rev-vdW-DF2//r2SCAN+rVV10 run on methylated amorphous SiO2 (a model of SiOCH), with 2.8 Si-CH3 and 1.4 OH per nm², bis(tert-butylimido)bis(dimethylamido)molybdenum adsorbed, 1.45 nm² cell (remark: not checked against measurements; one patch of a glass that a learned potential made; the slab may have a lower form) finished: adsorption energy of the intact molecule, negative when bound = -0.97 eV